First-principles data

DFT-r2SCAN run on an As dangling bond (backed by two Ga and one In) with added Cl near the interface of Al2O3 on In0.5Ga0.5As(110), 1.0 Å into the In0.5Ga0.5As from interface 2, the lower (110) face of In0.5Ga0.5As against Al2O3 (remark: one site in one model; the site was built around H, so may be tight; a lower structure may be missing; the passivant also bonds to other atoms; a nearby site is lower; a lower state of another sort isn't counted; not checked against measurements) finished: final-minus-initial energy of the passivation reaction, exchanging atoms with molecular Cl₂, at EF = Ev + Eg/2 of In₀.₅Ga₀.₅As = 0.18 eV, passivation reaction energy (negative if exothermic) from HCl, releasing 1/2 H₂, Fermi level at mid-gap of In₀.₅Ga₀.₅As = 1.15 eV